| Compound | Case | Method | Remark | Stable charge state at the VBM of 4H-SiC [e] | Defect charge state with the Fermi level at the conduction band edge of 4H-SiC [e] |
|---|---|---|---|---|---|
| a Si vacancy near the interface of SiO2 on the polar faces of 4H-SiC | 3.2 Å into the 4H-SiC from interface 1, the Si face, (0001), of 4H-SiC against SiO2 | TASK | one site in one model; shallow levels aren't counted; the defect moves or rebonds away from this site | 2 | -4 |